Calculated properties

a (001)-oriented orthorhombic SnLa surface (Cmcm) (6.6 Å film) was studied in TM, where its density of states within about 0.2 eV of the Fermi level equals 1.301 states/eV per atom.